DFT results

PET-OMat-S (machine-learned potential) run on Co₃GeAl₂ (space group P4/mmm) finished: mean atomic volume = 12 Å^3/atom
r2SCAN+rVV10 run on ordered Sn₀.₂Ge₀.₈ (space group Imma), +1.2% (100) biaxial strain finished: N(E) within ~0.2 eV of E_F = 0.041 states/eV per atom, E(ε) − E(0) = 2.992 meV per atom, mean in-plane normal stress in the tension-positive convention = 1.583 GPa